First-principles data

crystal & space group & system & theory & remark & result \\
\hline
rhombohedral BaTiO3 & R3m & Cu on Ti's site & r2SCAN meta-GGA & - & Bader charge of the Cu atom (defect charge -1) 1.43 e; Bader charge of the Cu atom (defect charge -2) 1.24 e; Bader charge of the Cu atom (defect charge -3) 0.88 e \\
zinc-blende silicon carbide & - & Cu atom occupying a C lattice site (Cu$_{C}$) & r2SCAN meta-GGA & - & Bader charge of the Cu atom (defect charge +3) -0.33 e; Bader charge of the Cu atom (defect charge +2) -0.95 e \\
Cu(111) with an adatom & - & added Cu atom (originally bonded to 3 Cu) carrying 1 I and 1 PMe3, 1.37 nm² cell & r2SCAN+rVV10 & - & Bader charge of the Cu atom 0.18 e; total Bader charge of the ligands -0.12 e; outward displacement of the Cu atom 0.11 Å; length of the Cu atom's shortest bond to the surface 2.41 Å; number of the Cu atom's remaining bonds to the surface 3 \\
t-zirconium dioxide & - & Cu atom occupying a Zr lattice site (Cu$_{Zr}$) & r2SCAN meta-GGA & this charge state isn't settled & Bader charge of the Cu atom (defect charge +7) 1.37 e; Bader charge of the Cu atom (defect charge +6) 1.38 e; Bader charge of the Cu atom (defect charge -1) 1.45 e; Bader charge of the Cu atom (defect charge -2) 1.24 e; Bader charge of the Cu atom (defect charge -3) 0.81 e \\
(001) facet of CuCl$_2$ & - & top Cu atom (originally bonded to 4 Cl) carrying 2 CH3 (the surface has 2 Cl fewer), A = 1.67 nm² per surface cell & r2SCAN+rVV10 & a lower magnetic state may exist; a state may be metastable; an electron also moves, which the equation doesn't show; its electronic state is in doubt & Bader charge of the Cu atom 0.77 e; total Bader charge of the ligands -0.16 e; outward displacement of the Cu atom 0.48 Å; length of the Cu atom's shortest bond to the surface 2.31 Å; number of the Cu atom's remaining bonds to the surface 2 \\
m-hafnia & - & Cu atom occupying a Hf lattice site (Cu$_{Hf}$) & r2SCAN meta-GGA & this charge state isn't settled & Bader charge of the Cu atom (defect charge -1) 1.45 e \\
zinc(II) selenide (ZnSe) & - & Cu interstitial (Cu$_{i}$) & r2SCAN meta-GGA & - & Bader charge of the Cu atom (defect charge +1) 0.40 e \\
monoclinic gallium(III) oxide & - & Cu atom occupying a Ga lattice site (Cu$_{Ga}$), 4i lattice site, nearest-neighbour shell of 6 O atoms, mean separation 2.00 Å & r2SCAN meta-GGA & this charge state isn't settled & Bader charge of the Cu atom (defect charge +2) 1.53 e \\